| crystal | symmetry | system | method | remark | result |
|---|---|---|---|---|---|
| Mg2ZnN2 | I4/mmm | Zn on N's site, in equilibrium with the phases into which the crystal would decompose | r2SCAN with HSE06 band edges | further charges may be stable | E_f(q = +3, E_F = E_VBM) 0.82 eV; E_f(q = +2, E_F = E_VBM) 1.54 eV; E_f(q = +1, E_F = E_VBM) 2.58 eV; E_f(q = 0, E_F = E_VBM) 3.87 eV; E_f(q = -1, E_F = E_VBM) 5.69 eV |
| Co₂Se₂BrCl | Pmm2 | - | r2SCAN+rVV10 | - | formation energy per atom -0.49 eV atom⁻¹ |
| MnCr2Se4 | C2/m | (110) surface, ending in Se over Cr, from the bulk band edges | DFT (r2SCAN) | - | ionization potential (IP) 5.51 eV |
| hexagonal lanthanum(III) oxide | - | Ge replacing La complexed with a missing La atom (Ge_La–v_La) | hybrid DFT (HSE06) | Ge_La–v_La can rearrange into a lower defect | binding energy (positive = bound) for (Ge_La–v_La)²⁻ from Ge_La⁺ + v_La³⁻ 0.79 eV |
| SrMg₂As₂ | P-3m1 | Sr antisite on the Mg site (Sr_Mg), growth conditions most conducive to defect formation | r2SCAN+rVV10 with HSE06 band edges | - | E_f(q = 0, E_F = E_VBM) 1.07 eV |
| (110) sodium aluminum dioxide surface | Pna2₁ | NaO-terminated, with Na beneath | DFT (r2SCAN) | - | displacement of surface sodium atoms away from the middle of the slab 0.29 angstrom; displacement of surface oxygen atoms away from the middle of the slab 0.05 angstrom |
| α-quartz silicon(IV) oxide | P3₂21 | P replacing Si complexed with Sn replacing Si (P_Si–Sn_Si) | hybrid DFT (HSE06) | - | binding energy (positive = bound) for neutral defects 1.78 eV |
| (1-11) Zr₃(AsO₄)₄(O₂)₂ surface | P-1 | O-terminated, with 2 O (out of 3 O), O (out of 3 O) and As beneath, from the bulk band edges | DFT (r2SCAN) | - | conduction band minimum below the vacuum level 6.80 eV |
| Ca₀.₇₅Y₁.₂₅Ru₂O₇ | Fd-3m | random solid solution | DFT (r2SCAN) | - | mean magnitude of m_s(Ru) inside atomic spheres 1.26 μB |
| SrSnF6 | Fm-3m | (100) surface, ending in F over SrSnF4 | DFT (r2SCAN) | - | displacement of surface fluorine atoms away from the middle of the slab -0.01 angstrom |
| CaSc2O4 | Cmcm | Ca on Sc's site | r2SCAN with HSE06 band edges | further charges may be stable | no. of unpaired electrons for defect charge 0 1; no. of unpaired electrons for defect charge -1 0.00 |
| (110) half-Heusler ErPtSb surface | - | ErPtSb-terminated, with ErPtSb beneath | DFT (r2SCAN) | - | displacement of surface erbium atoms away from the middle of the slab -0.04 angstrom; displacement of surface platinum atoms away from the middle of the slab -0.21 angstrom; displacement of surface antimony atoms away from the middle of the slab 0.15 angstrom |
| CdNaAs | Pnma | Ho at the Na position, in the growth that favours it most | r2SCAN with HSE06 band edges | further charges may be stable | defect formation enthalpy with the Fermi energy at midgap 0.61 eV |
| (11-20) CoAuS₂ surface | R-3m | CoAuS₂-terminated, with CoAuS₂ beneath | DFT (r2SCAN) | - | γ_surf 0.88 J/m2 |
| β-Ga2O3 | C2/m | Ge on Ga's site next to interstitial H | hybrid DFT (HSE06) | - | spin magnetic moment in the +2 charge state 0 μB; spin magnetic moment in the 0 charge state 0 μB |
| InGaO₃ II | - | neutral missing Ga atom (v_Ga), under gallium-rich conditions | DFT (r2SCAN) | - | defect formation enthalpy ΔH_f 9.84 eV |